With PET-OMat-S (machine-learned potential), we obtain for the point defect Zn_Ga (site 6 of 7) in As1 Ga7 P6 (space group R3m) (1 in 21) a ΔE_sub of 0.53 eV. Calculations on ZrAuAl (space group F-43m) with hybrid DFT (HSE06) yield a longitudinal sound velocity vl (polycrystalline) of 5.008 km/s, a speed of sound (shear waves, polycrystal) of 2.724 km/s and an elastic-constant Debye temperature TD of 329.9 K. With MACE-MPA-0 (machine-learned potential), we obtain for Bi1 Ir1 O4 (space group P21/c) a ΔHf of -1.11 eV per atom. With DFT (r2SCAN), we obtain for a neutral vanadium-on-platinum antisite defect (next to 3 Pd, 8 Pt and 1 V) in Pd2 Pt4 V1 (space group C2/m) (28-atom cell) a DOS near EF (about ±0.4 eV) of 0.919 states/eV per atom. Calculations on the point defect Al_Ga (site 3 of 7) in Ga13 Mg3 (space group Amm2) (1 in 26) with SOGGA11 yield a DOS near EF (about ±0.4 eV) of 0.364 states/eV per atom. With PET-OMat-S (machine-learned potential), we obtain for the point defect S_P (next to 6 Nb) in As3 Nb5 P5 Ta3 (space group P1) (1 in 10) a ΔE_sub of -0.12 eV. Calculations on In1 Mg2 N4 P1 (space group Pmn21) with DFT (r2SCAN) (remark: doubtful) yield a directionally averaged hole effective mass (harmonic mean) of 1.653 m₀. Calculations on B6 Mn1 V1 (space group Cm) with mTASK yield a DOS near EF (about ±0.4 eV) of 0.191 states/eV per atom, a spin polarization near EF of 29.17 % and a largest local magnetic moment (spin contribution) of 2.252 μB. With rev-vdW-DF2, we obtain for the point defect V_Nb^0 (site 1 of 2) in Nb2 Se8 Ta1 W1 (space group Pmm2) (48-atom cell, from the pure elements) a defect formation enthalpy ΔHf of 4.30 eV. Calculations on the (101) face of ordered Li2S0.5Se0.5 (space group P4/mmm) (6.7 Å film) with hybrid DFT (HSE06) yield a calculated electronic band gap of 4.10 eV. Calculations on Ag3 Co3 Ni2 (space group Cmmm) with vdW-DF-C09 (remark: doubtful: it includes the strain energy of another functional's geometry) yield a formation energy referenced to the Cmmm phases of Ni5Ag3 and Co5Ag3 of 16.89 meV/atom. With hybrid DFT (HSE06), we obtain for the point defect Ni_Rh in CoSb2-type rhodium diphosphide (1 in 12) a calculated gap between the highest occupied and lowest unoccupied levels of 0.000 eV.